First-principles data

When the (0001) surface of Ca5Bi3O12 in P-62m (ending in BiO2 (out of Bi3O6) over Ca5O6) is calculated with DFT (r2SCAN), the work function is 4.82 eV.